Computed values

Q: What does a collision-limit estimate on ωB97M(2)//PBE0-D3(BJ) give for the gas-phase reaction [Hf(SMe)4]2 → 2 Hf(SMe)4 (remark: not checked against measurements)?
A: The log10 of the upper limit to the high-pressure-limit rate constant (s⁻¹) at 200 °C is 0.1, the log10 of the upper limit to the high-pressure-limit rate constant (s⁻¹) at 300 °C is 3.6 and the log10 of the upper limit to the high-pressure-limit rate constant (s⁻¹) at 400 °C is 6.0.

Task: estimate the a collision-limit estimate on CCSD(T)//PBE0-D3(BJ) result for the gas-phase reaction WCl5(AsH3) → WCl5 + AsH3 (remark: not checked against measurements; spin-orbit coupling is treated only roughly; at the collision or kT/h limit).
Answer: log10 of the upper limit to the high-pressure-limit rate constant (s⁻¹) at 400 °C 13.1